Simulation summary

crystal, symmetry, theory, reflectance (λ = 450 nm) [%], reflectance (λ = 550 nm) [%], reflectance (λ = 633 nm) [%], reflectance (λ = 650 nm) [%]
CaY2Pd3Al3, Amm2, DFT-r2SCAN, 43, 45, 54, 55
Ba₂Mg₃In, R-3m, DFT-r2SCAN, 48, 57, 60, 60
NbPt₈Ga₂, C2/m, DFT-r2SCAN, 60, 60, 59, 59
Y₄PdAg₃, P4/mmm, DFT-r2SCAN, 33, 39, 52, 56
Pt₂RhIn, P4/mmm, DFT-r2SCAN, 58, 65, 59, 59
Ir₂FeGa, I4/mmm, DFT-r2SCAN, 56, 54, 53, 52
SrNi₆As₂, P4/mmm, DFT-r2SCAN, 45, 56, 62, 62
TiV₂W, F-43m, DFT-r2SCAN, 53, 54, 55, 55
HoRhZn, Pnma, DFT-r2SCAN, 54, 56, 57, 57
CuAu₅Zn₆, Immm, DFT-r2SCAN, 61, 66, 72, 75
Ni₈Au, I4/mmm, DFT-r2SCAN, 65, 71, 74, 74
Ac₃Bi₂Te, Immm, r2SCAN+rVV10, 35, 33, 32, 32